{"compound": "V2PdLi", "space_group": "#123", "method": "r²SCAN+SOC", "heat of formation [eV/atom]": 0.09}